With rev-vdW-DF2//r2SCAN+rVV10, we obtain for the reaction Co(CO)3(NO) → O* + C3CoNO3* on Co(0001) (clean surface) (in-plane cell area 0.84 nm²) (remark: r2SCAN+rVV10 missed its lab check on barriers) an activation barrier (from the adsorbed state) of 0.56 eV and a transition-state energy (relative to the separated reactants) of -2.01 eV. With transition-state theory on HSE06-D3(BJ)//r2SCAN+rVV10, we obtain for the reaction [C8H18O3P]* + Mo(CO)6 → [C8H18O3P]Mo(CO)5* + CO at a full inhibitor layer of octylphosphonic acid (bound by OctPO3H2 → OctPO3H2*; 4.5 per nm²), less one molecule per cell, on non-crystalline Al2O3 with 7.2 surface OH groups per square nanometer (1.11 nm² supercell, gas pressure 10 Pa) (remark: not checked against measurements; one patch of a glass that a learned potential made; the reference layer relaxed to a lower form; the slab has a lower form; with estimated vibrations) a Arrhenius activation energy of the reaction from the adsorbed state (250 °C) of 1.90 eV, a log10 of the rate constant of the reaction from the adsorbed state in s⁻¹ (250 °C) of -6.1, a log10 of the reverse rate constant in s⁻¹ (250 °C) of 11.2 and a log10 of the reaction probability per collision (250 °C) of -17.6. Calculations on tetrakis(dimethylamido)hafnium adsorbed on a full inhibitor layer of FC6H4NH2 (bound by FC6H4NH2 → C6H5NF* + ½ H2; 2.7 per nm²) on bare W(110) (1.48 nm² cell, gas at 10 Pa) with transition-state theory on rev-vdW-DF2//r2SCAN+rVV10 (remark: not checked against measurements; with estimated vibrations) yield a log10 of the equilibrium fractional coverage by the intact molecule, ignoring reactions (250 °C) of -7.9. With transition-state theory on rev-vdW-DF2//r2SCAN+rVV10, we obtain for the reaction Mo(CO)6 → MoC5O5* + CO* on clean NiSi(010) (Pnma setting, b the shortest axis) (1.13 nm² supercell, gas pressure 10 Pa) (remark: this method missed its lab check on sticking probabilities; the product can fall back, so it assumes a further step that takes 1 s; the slab has a lower form) a log10 of the net rate per site in s⁻¹, ignoring competing reactions (150 °C) of -0.1, a log10 of the net rate per site in s⁻¹, ignoring competing reactions (250 °C) of -0.2, a log10 of the net rate per site in s⁻¹, ignoring competing reactions (350 °C) of -0.4 and a log10 of the net rate per site in s⁻¹, ignoring competing reactions (450 °C) of -1.8. Calculations on the reaction MoCl5 → MoCl4* + Cl* at a full inhibitor layer of (dimethylamino)trimethylsilane (bound by SiMe3(NMe2) → SiC5H14N* + H*; 2.7 per nm²) on clean CoSi2(111) surface with Si-Co-Si trilayer termination (in-plane cell area 1.10 nm²) with r2SCAN+rVV10 (remark: not checked against measurements; includes a rearrangement of the surface; other bonds change too; the inhibitors move aside, over an unknown barrier; the top may be a constrained point on the way into the layer) yield a transition-state energy (relative to the separated reactants) of -1.32 eV and a shift of the transition-state energy by the inhibitor (inhibited less uninhibited surface, each at its best site) of 1.94 eV. Calculations on the reaction [C5H6O2]H* + TiCl4 → [C5H6O2]TiCl3* + HCl at a full inhibitor layer of acetylacetone (enol) (bound by Hacac → C5H7O2* + ½ H2; 2.5 per nm²) on bare Ru(0001) (1.57 nm² cell, gas at 10 Pa) with transition-state theory on r2SCAN+rVV10 (remark: not checked against measurements; from a constrained structure, not a true saddle; the top may be a constrained point on the way into the layer; with estimated vibrations) yield a Arrhenius activation energy of the reaction from the adsorbed state (250 °C) of 0.26 eV, a log10 of the prefactor of the reaction from the adsorbed state in s⁻¹ (250 °C) of 12.1 and a log10 of the rate constant of the reaction from the adsorbed state in s⁻¹ (250 °C) of 9.7. Calculations on H2 adsorbed on a full inhibitor layer of trimethoxy(propyl)silane (bound by Si(nPr)(OMe)3 → SiC5H13O2* + CH2O* + ½ H2; 2.0 per nm²) on Mo(110) (clean surface) (in-plane cell area 1.54 nm²) with transition-state theory on r2SCAN+rVV10 (remark: this method missed its lab check on layers' densities and losses) yield a log10 of the prefactor of molecular desorption in s⁻¹ (250 °C) of 11.3, a log10 of the rate constant of molecular desorption in s⁻¹ (150 °C) of 11.8, a log10 of the rate constant of molecular desorption in s⁻¹ (250 °C) of 11.7, a log10 of the rate constant of molecular desorption in s⁻¹ (350 °C) of 11.6 and a log10 of the rate constant of molecular desorption in s⁻¹ (450 °C) of 11.6. Calculations on the reaction O-H* + CoCp(CO)2 → O-Co(CO)2* + CpH (CoCp(CO)2 = dicarbonyl(cyclopentadienyl)cobalt) at a full inhibitor layer of bis(dimethylamino)dimethylsilane (bound by SiMe2(NMe2)2 + H* → SiC4H12N* + C2H7N; 2.1 per nm²) on non-crystalline SiO2 with 4.1 surface OH groups per square nanometer (1.45 nm² supercell, gas pressure 10 Pa) with transition-state theory on HSE06-D3(BJ)//r2SCAN+rVV10 (remark: not checked against measurements; one patch of a glass that a learned potential made; the slab has a lower form; with estimated vibrations) yield a log10 of the net rate per site in s⁻¹, ignoring competing reactions (150 °C) of -22.1, a log10 of the net rate per site in s⁻¹, ignoring competing reactions (250 °C) of -18.0 and a log10 of the net rate per site in s⁻¹, ignoring competing reactions (350 °C) of -15.1. Calculations on the reaction MoCl5 → MoCl4* + Cl* at a full inhibitor layer of butylphosphonic acid (bound by BuPO3H2 + OH* → PC4H10O3* + H2O; 3.4 per nm²) on Mo native oxide, modeled as a-MoO3 with 4.1 OH/nm² (1.46 nm² supercell, gas pressure 10 Pa) with transition-state theory on optB88-vdW//r2SCAN+rVV10 (remark: not checked against measurements; a lower path may exist; a structure isn't fully relaxed; from a constrained structure, not a true saddle; may be too low, as electrons probably enter the slab's coarsely sampled conduction band; one patch of a glass that a learned potential made; with estimated vibrations) yield a log10 of the rate constant of the reaction from the adsorbed state in s⁻¹ (400 °C) of 7.2. Calculations on the reaction C9H22NO3Si* → C9H20O3Si + NH2* at a full inhibitor layer of (3-aminopropyl)triethoxysilane (bound by APTES → SiC9H22NO3* + H*; 1.7 per nm²) on NH2/NH-terminated amorphous Si3N4 (4.3 NH2/nm², 4.3 NH/nm²) (in-plane cell area 1.16 nm²) with transition-state theory on r2SCAN+rVV10 (remark: this method missed its lab check on layers' densities and losses; its edge-sharing tetrahedra may be unusually reactive; one patch of a glass that a learned potential made; the slab has a lower form) yield a log10 of the rate constant of desorption of the gaseous product in s⁻¹ (250 °C) of 9.4. Calculations on the reaction O-H* + RuCp2 → O-Ru(C5H5)* + CpH (RuCp2 = bis(cyclopentadienyl)ruthenium) on hydroxylated rutile SnO2(110) with terminal and bridging OH at 4.7 and 4.7 per nm² respectively (in-plane cell area 1.29 nm²) with optB88-vdW//r2SCAN+rVV10 (remark: not checked against measurements; other bonds change too; sensitive to the slab's thickness) yield a reaction energy (from the separated reactants to the adsorbed products) of 0.30 eV, a reaction energy (from the separated reactants to the separated products) of 1.60 eV and a desorption energy of the gaseous product of 1.30 eV. Calculations on the reaction Ru(tmm)(CO)3 → Ru(tmm)(CO)2* + CO* (Ru(tmm)(CO)3 = tricarbonyl(trimethylenemethane)ruthenium) at a full inhibitor layer of pyridine (bound by pyridine → C5H4N* + ½ H2; 4.2 per nm²) on Pt(111) (clean surface) (in-plane cell area 1.67 nm²) with optB88-vdW//r2SCAN+rVV10 (remark: not checked against measurements; an unconfirmed saddle) yield a transition-state energy (relative to the separated reactants) of 1.23 eV, an activation barrier (from the adsorbed state) of 1.85 eV and a shift of the transition-state energy by the inhibitor (inhibited less uninhibited surface, each at its best site) of 4.26 eV. Calculations on the reaction HfCl4 → HfCl3* + Cl* on β-Mo2N-type W2N(001), tetragonal, bare (1.46 nm² supercell, gas pressure 10 Pa) with transition-state theory on r2SCAN+rVV10 (remark: this method missed its lab check on sticking probabilities; a structure isn't fully relaxed; the slab has a lower form) yield a log10 of the reverse rate constant in s⁻¹ (250 °C) of 11.5. With transition-state theory on rev-vdW-DF2//r2SCAN+rVV10, we obtain for HfCl4 adsorbed on a full inhibitor layer of 1,3-diisopropylimidazol-2-ylidene (bound by IiPr → IiPr*; 1.3 per nm²), less one molecule per cell, on Cu(111) (clean surface) (in-plane cell area 1.48 nm²) (remark: not checked against measurements; with estimated vibrations) a Arrhenius activation energy of molecular desorption (250 °C) of 1.05 eV, a log10 of the rate constant of molecular desorption in s⁻¹ (150 °C) of 4.4, a log10 of the rate constant of molecular desorption in s⁻¹ (250 °C) of 6.8 and a log10 of the rate constant of molecular desorption in s⁻¹ (350 °C) of 8.4. Calculations on (cyclopentadienyl)tris(dimethylamido)hafnium adsorbed on a full inhibitor layer of octylphosphonic acid (bound by OctPO3H2 + OH* → PC8H17O3* + H* + H2O; 5.0 per nm²), less one molecule per cell, on amorphous HfO2 with 6.7 OH per nm² (1.19 nm² cell) with HSE06-D3(BJ)//r2SCAN+rVV10 (remark: not checked against measurements; one patch of a glass that a learned potential made; the reference layer relaxed to a lower form) yield a molecular adsorption energy (negative if bound) of -0.74 eV. With r2SCAN+rVV10, we obtain for the reaction Ru(chd)(CO)2* + H2 → RuH(CO)2(chd·H)* (and then RuC8H10O2 leaves to the gas) on TiN(111), with a full layer of O in the places of the next N, and H on one O in three, carrying the product of Ru(chd)(CO)3 → Ru(chd)(CO)2* + CO (in-plane cell area 0.93 nm²) (remark: not checked against measurements; a higher saddle may lie on the way; an unconfirmed saddle) an activation barrier (from the adsorbed state) of 0.59 eV and a transition-state energy (relative to the separated reactants) of 0.47 eV. Calculations on the reaction MoH2(PhEt)* + H2 → MoH2(H2)* + PhEt on Si(100)-(2×1), with one H on each dimer atom, carrying the product of Mo(PhEt)2 → Mo(PhEt)* + PhEt (with further changes of bonds) (in-plane cell area 1.18 nm²) with r2SCAN+rVV10 (remark: not checked against measurements; a lower path may exist; the precursor's own reaction is doubtful; the products lie above the transition state) yield an activation barrier (from the adsorbed state) of 1.75 eV and a transition-state energy (relative to the separated reactants) of 1.68 eV. Calculations on the reaction Ru(C5H5)* + H2 → RuH(C5H5)* + H* (with that H on an atom that held the fragment) on amorphous TiO2 with 4.1 OH per nm², carrying the product of O-H* + RuCp2 → O-Ru(C5H5)* + CpH (1.46 nm² cell, gas at 10 Pa) with transition-state theory on HSE06-D3(BJ)//r2SCAN+rVV10 (remark: not checked against measurements; a lower path may exist; includes a rearrangement of the surface; one patch of a glass that a learned potential made) yield a Arrhenius activation energy of the reaction from the adsorbed state (250 °C) of 1.14 eV, a log10 of the rate constant of the reaction from the adsorbed state in s⁻¹ (250 °C) of 1.9 and a log10 of the forward rate per site in s⁻¹, ignoring the reverse reaction (250 °C) of -5.4. With optB88-vdW//r2SCAN+rVV10, we obtain for the reaction Ge-H* + SiCl4 → Ge-SiCl3* + HCl on Si0.5Ge0.5(100)-(2×1), with one H on each dimer atom (1.22 nm² cell) (remark: not checked against measurements; one random arrangement of the alloy; other bonds change too) a reaction energy (from the separated reactants to the adsorbed products) of -0.07 eV, a reaction energy (from the separated reactants to the separated products) of 0.14 eV and a desorption energy of the gaseous product of 0.21 eV. Calculations on tetrakis(dimethylamido)hafnium adsorbed on a full inhibitor layer of (dimethylamino)trimethylsilane (bound by SiMe3(NMe2) → SiC5H14N* + ½ H2; 1.9 per nm²), less one molecule per cell, on Ir(111) (clean surface) (in-plane cell area 1.59 nm²) with r2SCAN+rVV10 (remark: not checked against measurements) yield a molecular adsorption energy (negative if bound) of -3.06 eV. Calculations on HfCl4 adsorbed on a full inhibitor layer of butylphosphonic acid (bound by BuPO3H2 → PC4H10O3* + ½ H2; 5.2 per nm²), less one molecule per cell, on uncovered cubic TaN(100) in a distorted form (in-plane cell area 1.54 nm²) with r2SCAN+rVV10 (remark: the adsorbed precursor has a lower state, perhaps behind a barrier; the ideal slab's distortion is peculiar to this cell; the reference layer relaxed to a lower form) yield a shortest distance from the molecule's Cl to an inhibitor's H of 2.59 Å, a height of the precursor's Hf above the undisturbed layer's top heavy atom of 0.6 Å and a net Bader charge of the adsorbed molecule of -0.09 e. Calculations on the reaction Ru(dmbd)(CO)3 → Ru(dmbd)(CO)2* + CO (Ru(dmbd)(CO)3 = tricarbonyl(2,3-dimethylbutadiene)ruthenium) on H-passivated 4H-SiC(0001) with one H atom per top-layer Si (in-plane cell area 0.98 nm²) with r2SCAN+rVV10 (remark: not checked against measurements; on the hexagonally stacked one of this polytype's two terraces) yield a reaction energy (from the separated reactants to the adsorbed products) of 1.12 eV, a reaction energy (from the separated reactants to the separated products) of 1.24 eV and a desorption energy of the gaseous product of 0.12 eV. With transition-state theory on ωB97M-V//r2SCAN+rVV10, we obtain for the reaction Si(nPr)(OMe)3 → Si(nPr)(OMe)2* + OMe* (Si(nPr)(OMe)3 = trimethoxy(propyl)silane) on amorphous WO3 with 4.1 OH per nm² (a model of tungsten's native oxide) (1.46 nm² cell, gas at 10 Pa) (remark: r2SCAN+rVV10 missed its lab check on sticking probabilities; a higher saddle may lie on the way; an unconfirmed saddle; from a constrained structure, not a true saddle; one patch of a glass that a learned potential made; with estimated vibrations) a log10 of the rate constant of the reaction from the adsorbed state in s⁻¹ (250 °C) of 0.6. Calculations on the reaction MoF6 → MoF5* + F* on bare NiAl(110) surface (in-plane cell area 0.92 nm²) with optB88-vdW//r2SCAN+rVV10 (remark: r2SCAN+rVV10 missed its lab check on barriers; a higher saddle may lie on the way; a lower path may exist; other bonds change too; the adsorbed molecule has a nearly broken bond) yield an activation barrier (from the adsorbed state) of 0.03 eV. Calculations on bis(ethylcyclopentadienyl)ruthenium adsorbed on a full inhibitor layer of pyridine (bound by pyridine → pyridine*; 1.9 per nm²), less one molecule per cell, on disordered RuO2/Ru(0001) with 3.8 OH nm⁻², a stand-in for ruthenium's native oxide (in-plane cell area 1.57 nm²) with r2SCAN+rVV10 (remark: not checked against measurements; one patch of a glass that a learned potential made) yield a molecular adsorption energy (negative if bound) of -1.42 eV. Calculations on MoO2Cl2 adsorbed on a full inhibitor layer of aniline (bound by aniline + OH* → C6H6N* + H2O; 3.3 per nm²) on hydroxyl-covered hexagonal La2O3(0001) (OH coverage 10.0 nm⁻²) (in-plane cell area 1.20 nm²) with HSE06-D3(BJ)//r2SCAN+rVV10 (remark: not checked against measurements; the slab has a lower form; the surface has many forms, and lower ones may exist) yield a molecular adsorption energy (negative if bound) of -0.89 eV. With transition-state theory on rev-vdW-DF2//r2SCAN+rVV10, we obtain for the reaction O-H* + MoO2Cl2 → O-MoO2Cl* + HCl at a full inhibitor layer of 3-hexyne (bound by hexyne + H* → C6H11*; 2.8 per nm²), less one molecule per cell, on wurtzite CoO(0001) with 5.7 bridging OH per nm² (a model of cobalt's native oxide) (1.40 nm² cell, gas at 10 Pa) (remark: not checked against measurements; other bonds change too; this method nearly closes the oxide's gap; with estimated vibrations) a log10 of the reverse rate constant in s⁻¹ (400 °C) of 10.1. With rev-vdW-DF2//r2SCAN+rVV10, we obtain for tricarbonyl(trimethylenemethane)ruthenium adsorbed on Rh(111) (clean surface) (in-plane cell area 0.99 nm²) (remark: this method missed its lab check on desorption; its electronic state is in doubt; r2SCAN+rVV10's magnetism here may be an artefact) a molecular adsorption energy (negative if bound) of -2.85 eV.